We ran r2SCAN+rVV10 on Be-doped antipolar orthorhombic Pbca Hf0.5Zr0.5O2 with 3.12% Be on the cation sites and 1.56% charge-compensating O vacancies on the O sites (0% biaxial strain relative to the polar phase's (111) plane, lowest-energy orientation for this phase, one Zr16Hf15BeO63 SQS cell) (remark: not checked against measurements) and found that its total energy difference with respect to the Pca2_1 ferroelectric film is -4.9 meV per formula unit.
We ran RPBE//r2SCAN+rVV10 on the reaction GeH3Cl(g) → GeH3* + Cl* (dissociative adsorption; GeH3 goes to the Si rest atom and Cl to the Si adatom) at an adatom and the nearest rest atom (bare Si and bare Si) on clean Si(111)-(2×2) with adatoms (surface supercell of 1.54 nm²) (remark: r2SCAN+rVV10 missed its lab check on barriers) and found that its forward reaction barrier from the adsorbed state is 0.58 eV, its ΔETS with reactants at infinite separation as reference is 0.67 eV, its barrier for the reverse reaction is 2.48 eV and its maximum uphill energy along the reaction pathway, from any state to any later one is 0.67 eV.
When a Zn atom (bonded to 3 O and 1 H; to 4 O without the defect; 1.66 Å from the defect) at an O vacancy holding one H (charge -1; as H on metal; the missing O was bonded to 5 Zn; nearest metals Zn at 2.0 Å, Zn at 2.0 Å, Zn at 2.2 Å, Zn at 2.4 Å and Zn at 2.5 Å) in amorphous Ga-Zn-O with Ga:Zn = 1:5 is calculated with HSE06 on r2SCAN geometries (remark: such values missed their lab check; a learned potential made the glass; it may ionize in a larger cell; metals trap two of the electrons, and in HSE06 such forms are almost never as stable as charge +1), the C_Q(⁶⁷Zn) is 17.2 MHz.
We ran DFT-r2SCAN on a Zn atom (bonded to 4 O at 1.95 to 1.99 Å) in amorphous In-Ga-Zn oxide (In:Ga:Zn = 1:1:4) (defect-free, quenched sample 5) (remark: such values missed their lab check; a learned potential made the glass) and found that its C_Q(⁶⁷Zn) is 17.0 MHz and its asymmetry parameter of the nuclear quadrupole interaction is 0.46.
When an O atom (bonded to 3 Ga; 3.95 Å from the defect) at interstitial H (charge -1; as H on metal; nearest metals Ga at 1.6 Å, In at 2.5 Å, Ga at 2.7 Å, Ga at 2.8 Å and In at 3.5 Å) in amorphous In-Ga oxide (In:Ga = 1:2) is calculated with HSE06 on r2SCAN geometries (remark: such values missed their lab check; a learned potential made the glass; usually not the lowest form at this charge; includes a lasting rearrangement of the glass), the NQCC C_Q for ¹⁷O is 4.33 MHz.
When a Li substitutional on Zr in O2Zr (P42/nmc) is calculated with DD-RSH-CAM, the E(+3/+2) - E_VBM is 1.56 eV, the E_CBM - E(+3/+2) is 5.08 eV, the E(0/−1) - E_VBM is 2.23 eV and the E_CBM - E(0/−1) is 4.41 eV.
We ran r2SCAN+rVV10//rev-vdW-DF2 on the decomposition of CH2CCH2* into CH2CCH* and H* over the Mo/Si-terminated (110) facet of MoSi2 in its tetragonal phase (remark: the same calculation in rev-vdW-DF2 missed its lab check) and found that its transition-state energy relative to the adsorbed reactant is 0.68 eV and its ETS − E(gas-phase reactant) is -1.95 eV.
We ran DFT-r2SCAN on Au_i in amorphous HfSiO4 (q = +3, average of the lowest-energy sites of the cells) (remark: a learned potential made the glass) and found that its QB(Au) is 1.27 e and its total spin moment M_tot is 0.0 Bohr magnetons.
When a Ga atom (bonded to 4 O; 2.53 Å from the defect) at interstitial H (charge -1; as H on metal; nearest metals Ga at 1.5 Å, Zn at 2.1 Å, Ga at 2.5 Å, Ga at 2.8 Å and Ga at 2.9 Å) in amorphous Ga-Zn oxide (Ga:Zn = 5:1) is calculated with HSE06 on r2SCAN geometries (remark: such values missed their lab check; a learned potential made the glass; usually not the lowest form at this charge), the ⁷¹Ga quadrupolar coupling constant C_Q is 13.1 MHz.
We ran rev-vdW-DF2 on a NO adlayer on Al-terminated tetragonal D0₂₃ ZrAl3(110) (A = 1.47 nm²) (remark: the surface itself rearranges) and found that its Φ at 8.2 adsorbates per nm² is 5.58 eV.
We ran HSE06 on r2SCAN geometries on an O atom (bonded to 4 In; 3.82 Å from the defect) at interstitial H (charge -1; as a hydroxyl; nearest metals In at 2.6 Å, In at 2.7 Å, In at 2.7 Å, In at 2.9 Å and In at 2.9 Å) in In2O3 in the amorphous phase (remark: such values missed their lab check; a learned potential made the glass; metals trap two of the electrons, and in HSE06 such forms are almost never as stable as charge +1; includes a lasting rearrangement of the glass) and found that its NQCC C_Q for ¹⁷O is -1.43 MHz.
We ran r2SCAN+rVV10 on the reaction H2Se(g) → SeH* + H* (dissociative adsorption; SeH goes to the In atom and H to the P atom) at two bonded surface atoms (bare In and bare P) on bare InP(110) (surface supercell of 1.47 nm²) (remark: this method missed its lab check on barriers) and found that its forward reaction barrier from the adsorbed state is 0.66 eV, its ΔETS with reactants at infinite separation as reference is -0.27 eV and its barrier for the reverse reaction is 1.12 eV.
When a freestanding 3.02-nm-thick (0001)-oriented thin film of MoP (P-6m2) (19-atomic-layer slab, Mo termination on both surfaces, ordered H overlayer adsorbed on the upper one at a coverage of 5.5 atoms/nm², 300 K, current ∥ [11-20]) is calculated with RPBE on rescaled r2SCAN geometries (remark: not checked against measurements), the G_ball/W (ΔEF = -0.2 eV) is 20.7 G₀/nm, the G_ball/W (ΔEF = -0.1 eV) is 20.7 G₀/nm, the G_ball/W (ΔEF = +0.1 eV) is 19.8 G₀/nm and the G_ball/W (ΔEF = +0.2 eV) is 18.9 G₀/nm.
When polar orthorhombic (Pca21) HfO2 with Tm on 6.25% of the cation sites and compensating vacancies on 1.56% of the O sites (fully relaxed, single Hf30Tm2O63 SQS) is calculated with DFT-r2SCAN (remark: not checked against measurements), the ε∞ (mean) is 4.65.
When an individual Y atom on the (10-10) surface of Ru is calculated with DFT-PBEsol (remark: the same calculation in r2SCAN+rVV10 missed its lab check on metal adatoms), the E_ads (vs. isolated atom, negative = bound) is -6.738 eV.
When interstitial H in amorphous In-Mg-Zn oxide (In:Mg:Zn = 3:1:2) (charge -1, as a hydroxyl whose O is bonded to Zn at 2.10 Å, Mg at 2.18 Å, In at 2.34 Å, with the next O 1.93 Å from H) is calculated with DFT-r2SCAN (remark: a learned potential made the glass; this method's wavenumbers just missed their lab check), the O-H stretching frequency in the harmonic approximation is 3679 1/cm, the O–H bond distance is 0.964 Å and the Bader charge of the hydrogen atom is 0.55 e.
We ran r2SCAN on r2SCAN+rVV10 geometries on an N atom (in C6H18N3Zr; bonded to 2 C and Zr; accepting an H bond from N; one of 3 alike) of the adsorbed product of the step N-H* + Zr(NMe2)4 → N-Zr(NMe2)3* + HNMe2 on (111) face of TiN with NH filling all positions of the missing next nitrogen layer (θ = 1.08 nm⁻²) (remark: an idealized termination; the product may have lower forms; the hole is probably overscreened in this small cell) and found that its Q_Bader of N (final state, incl. core-hole charge) is -1.20 e and its Bader electron gain ΔN of the adsorbate in response to core ionization (overestimates the transferred charge) is 0.42.
When the intermediate in the aqueous cleavage of the Si-Si bond of SiH(OSiH3)2-SiH3 (a cluster model of silicon's native oxide) by water (helped by H3PO4) (3 further explicit waters, etchant at 1 mol/L, associative path; at this point: adduct) is calculated with B3LYP-D4/C-PCM, the length of the Si–Si bond to the leaving group is 2.350 Å.
When an ordered monolayer of the silanetriol C8H20O3Si (O-H* + R-Si(OH)3 → O-Si(OH)2R* + H2O, R = octyl) on α-quartz SiO2(10-10) with 7.6 vicinal silanols per nm² (molecular coverage 3.82 nm⁻², 1 per periodic cell) is calculated with r2SCAN+rVV10 on rev-vdW-DF2 geometries (remark: not checked against measurements; the silanes aren't cross-linked), the grafting energy per molecule from the vapour onto the ungrafted surface (favourable when negative) is -1.26 eV.
We ran r2SCAN+rVV10 on r2SCAN geometries on Au dissolved interstitially in a-SiCN:H with 39% H (charge state 0, averaged over cells) (remark: not checked against measurements; the glass is a bond-switching model; a lower path may be missing; charge or spin leaves the guest in some cells) and found that its activation barrier for moving 10 Å from the ground-state site is 1.46 eV.
When the MnP-type NiSi (111) twin boundary with B in place of Si (segregant areal density 0.88 nm^-2) is calculated with DFT-PBEsol (remark: not checked against measurements), the energy of segregation from the same kind of site in bulk NiSi to the most stable site (negative if bound) is -0.56 eV.
We ran LDA on PBEsol geometries on the amorphous phase of Ta60Al15C25 (prepared by the melt-quenching technique) (remark: a learned potential made the glass) and found that its D(EF) is 0.50 states/(eV atom).
We ran r2SCAN-D4//ωB97X-D3(BJ) on the gas-phase dissociative electron attachment e⁻ + Te(NH2)(OtBu) → Te(NH2) + OtBu⁻ (remark: not checked against measurements) and found that its thermochemical threshold at 0 K is 0.50 eV.
When thermal ALD of Rh on Rh(100) using sequential Rh(acac)(cod), O3 and H2 pulses (doses: 10 Pa for 2 s then 100 Pa for 10 s then 100 Pa for 10 s, with 5 s purges, acac: acetylacetonate, cod: 1,5-cyclooctadiene) is calculated with a mean-field microkinetic model on rev-vdW-DF2 (worse than guessing on published processes) (remark: this model missed its lab check; the model has no sink for the precursor's carbon, so any that stays limits growth; no sign that the precursor is stable; saturation is unsure, as dense layers rebuild the surface; the precursor may go on decomposing, so the real window may end far lower; the film may be impure), the upper temperature limit of the ALD window (scanned from 50 to 400 °C) is 400 °C.